Simulation summary

[r²SCAN] Zr3GeO8 in I-42m: low-frequency dielectric constant = 23